First-principles data

WO3 in Fd-3m, #227, partner: Pd(001) / r2SCAN+rVV10 / DFT (r2SCAN+rVV10) work of adhesion to the palladium (001) surface 0.75 J m-2